r2SCAN+rVV10 gives monoclinic CaCe₂I₆ (C2/m) an in-plane electron effective mass of 24 m_e, a density of states effective mass for electrons of 21 m_e, a conduction-band effective DOS at 300 K of 2.3e+21 cm^-3, a ΔE to next CB (same spin) of 0.00 eV, a hole mass of 6.3 m_e and an in-plane hole mass of 5.1 m_e.
r2SCAN+rVV10 predicts that monoclinic C₃H₅CuN₄S (P2₁/c) has an in-plane electron effective mass of 5.2 m_e, a density of states effective mass for electrons of 14 m_e, a conduction-band effective DOS at 300 K of 1.3e+21 cm^-3, an energy offset of the second conduction band from the first of 0.00 eV, a hole mass of 4.2 m_e and an in-plane hole mass of 2.9 m_e.